Computed values

* Cs2TcICl5 in I4mm: r2SCAN+rVV10 maximum local spin magnetic moment μ_spin within a sphere 2.08 μB
* SrN2Br2 in C2/m: r2SCAN+rVV10 calculated band-gap energy 5.48 eV